Crystal; Space group; Theory; Phonon-limited resistivity at 300 K, with spin-orbit coupling [μΩ cm]; Mean free path of electrons at 300 K, with spin-orbit coupling [nm]
ScIrSi; Pnma; phonons alone in PBEsol, at 300 K, with spin-orbit coupling; 79.53; 5.4